- Mo3ZrS8 (#187): r2SCAN+D3(BJ) E_f -1.13 eV atom⁻¹